First-principles data

clean iridium (111) surface, ordered monolayer of the thiol C11H24OS (R-SH → RS* + ½ H2, R = 11-hydroxyundecyl), surface density 3.93 molecules per nm², 1 in each cell by BEEF-vdW on rev-vdW-DF2 geometries (remark: not checked against measurements; a thicker slab probably binds a little more strongly) -> SAM formation energy per molecule vs the unfunctionalized surface and gas-phase precursor (negative if exothermic) -2.14 eV
amorphous In-Ga-Zn oxide (In:Ga:Zn = 1:1:2), O atom (bonded to 3 In; 3.46 Å from the defect) at interstitial H (charge -1; as H on metal; nearest metals Zn at 1.6 Å, In at 1.9 Å, Ga at 2.5 Å, Ga at 3.0 Å and Ga at 3.4 Å) by r²SCAN (remark: not checked against measurements; a learned potential made the glass; usually not the lowest form at this charge; includes a lasting rearrangement of the glass; without the cell's charged background, about 0.2 eV higher per unit of positive charge; with the core hole its sign may differ) -> initial-state ΔBE(O 1s) vs. the O mean in the defect-free film -0.89 eV, defect-induced initial-state shift in the O 1s binding energy of the same atom -0.06 eV
*CH₃CH₂I → *CH₃CHI + *H on C₂H₅*-precovered Ru(0001), 4.9 C₂H₅* nm⁻², periodic surface cell of 1.02 square nanometres by harmonic transition-state theory on RPBE//rev-vdW-DF2 (remark: the layer has a lower arrangement that the search missed; the barrier may be too high, as the path starts above the reactants' lowest state; the layer rearranges into a higher form than its reference, and a lower one may exist; the search may have missed a lower arrangement of the layer; may be too fast, as any rise to the separated fragments isn't counted; a reactant or product has no intact minimum) -> log10(reaction probability per collision from the gas) at 300 °C, site blocking by the layer ignored -25.1
amorphous In-Zn-O with In:Zn = 1:1, In atom (neighbours O at 2.08, 2.17, 2.22, 2.34 and 2.36 Å; H at 1.83 Å; nearest metal Zn at 2.91 Å; 1.83 Å from the defect) at interstitial H (charge -1; as H on metal; nearest metals In at 1.8 Å, In at 1.9 Å, Zn at 2.9 Å, Zn at 3.0 Å and Zn at 3.2 Å) by r²SCAN (remark: such values missed their lab check, which had only other elements; a learned potential made the glass; usually not the lowest form at this charge) -> ¹¹⁵In NMR quadrupolar coupling parameter C_Q -210 MHz, asymmetry parameter η of the electric field gradient tensor 0.81
GaP [#216], substitutional C on the P site at the P-core 30° Shockley partial, Burgers vector 1/6⟨112⟩, line along ⟨110⟩, glide plane (111), core structure: glide set, with its core atoms paired along the line, one defect per 15.4 Å of line by r²SCAN (remark: this method missed its lab check in Si; includes the potential of a charged line, which depends on the cell) -> binding energy to the dislocation in charge state -1 (positive = attractive) 0.50 eV
organosilicate glass (SiCOH) with CH3/Si = 1/3 (Si₃₀C₁₀O₅₅H₃₀ model), reaction Si-CH3 + H2S → Si-SH + CH4 of one molecule with one Si-CH3 bond, attack on Si bonded to 3 O and 1 C, cleaving one 1.84 Å bond to C that carries 3 H and 1 Si, at 110°, 111° and 112° to that bond, site chosen for low product energy by PBE0-D3(BJ) on r2SCAN+rVV10 geometries (remark: the same calculation in r2SCAN+rVV10 missed its lab check on reaction energies; the glass is a bond-switching model) -> energy of reaction (referenced to the free gas and pristine glass, with the byproduct desorbed to the gas phase, negative when favorable) -0.70 eV
amorphous oxide with a metal composition of In:Ga:Zn = 3:2:1, In atom (neighbours O at 2.07, 2.11, 2.21, 2.21 and 2.29 Å; nearest metal Zn at 3.32 Å; 5.21 Å from the defect) at an O vacancy holding one H (charge 0; as H on metal; the missing O was bonded to 2 In, 1 Ga and 1 Zn; nearest metals Zn at 1.9 Å, Ga at 2.0 Å, In at 2.5 Å, In at 3.0 Å and In at 3.6 Å) by LAK on r2SCAN geometries (remark: not checked against measurements; a learned potential made the glass; it may ionize in a larger cell; the isotropic part lacks core polarization; this form is never the stable one in HSE06) -> isotropic hyperfine interaction with the indium-115 nucleus 488 MHz, A_min(¹¹⁵In) (hyperfine principal value of smallest magnitude) 481 MHz, principal hyperfine parameter Aii of ¹¹⁵In (second largest in magnitude) 481 MHz, ¹¹⁵In A-tensor principal value (largest by absolute value) 501 MHz
monoclinic HfO2 [P21/c], Sn on Hf's site next to Ti on Hf's site, charge +1, spin 1/2, about C1 symmetry, nucleus: Hf with 7 O at 2.03 to 2.23 Å, 2.23 Å from the atom with the most spin by HSE06 (remark: hardly checked against measurements for such a metal; the isotropic part lacks core polarization) -> principal component of A(¹⁷⁷Hf) with the smallest absolute value -12.9 MHz, principal component of A(¹⁷⁷Hf) with the second-largest magnitude -13.4 MHz, ¹⁷⁷Hf principal hyperfine coupling constant (largest in magnitude) -15.2 MHz
rutile TiO₂, Ti-site Ru (Ru(Ti)), charge +3, spin 1/2, about Cs symmetry, nucleus: Ti with 6 O at 1.88 to 2.14 Å, 3.68 Å from the atom with the most spin, mean of 4 alike by PBEsol on HSE06 geometries (remark: hardly checked against measurements for such a metal) -> isotropic part of the ⁴⁷Ti hyperfine tensor -2.34 MHz, ⁴⁷Ti anisotropic hyperfine coupling b (A∥ = a + 2b) -0.31 MHz
CH₃CC adsorbed on Ru/Si-terminated CsCl-type RuSi(110) precovered with 14.4 Si per nm², periodic surface cell of 0.97 square nanometres by optB88-vdW//rev-vdW-DF2 (remark: the same calculation in rev-vdW-DF2 missed its lab check on clean surfaces) -> formation energy (reference species: CH₄(g), H₂(g)) 3.49 eV, adsorption energy penalty vs. the clean surface (positive = weaker binding) -0.10 eV
ZrSiO4 [I41/amd], La on Zr's site next to N on O's site, charge 0, spin 1, about Cs symmetry, nucleus: O with 1 Si at 1.58 Å, 1 Zr at 2.15 Å and 1 La at 2.47 Å, 2.67 Å from the atom with the most spin by HSE06 (remark: the ground state is unsure) -> isotropic hyperfine parameter a for ¹⁷O -0.76 MHz, ¹⁷O anisotropic HFCC A_aniso (A∥ = A_iso + 2A_aniso) -1.79 MHz, nuclear quadrupole coupling constant of ¹⁷O -3.40 MHz, ηQ 0.14, integrated spin magnetization in the atom's Voronoi volume 0.030 electrons, net p-electron spin within the atom's projector augmented-wave sphere 0.027 electrons
reaction RhCp(CO)2* + O* → Rh(CO)2* + cyclo[CH(O)CHCHCHCH]* on Rh(211) by harmonic transition-state theory on optB88-vdW//rev-vdW-DF2 (remark: the same calculation in rev-vdW-DF2 missed its lab check on barriers; a bond is so stretched that an adsorbate may be little more than its pieces; the barrier may be far too high, as the path may not begin at the reactant's lowest pose) -> common logarithm of the rate constant of the forward reaction in s⁻¹ per site, at 200 °C and unit coverages -6.0, common logarithm of the rate constant of the forward reaction in s⁻¹ per site, at 300 °C and unit coverages -2.7, common logarithm of the rate constant of the forward reaction in s⁻¹ per site, at 400 °C and unit coverages -0.4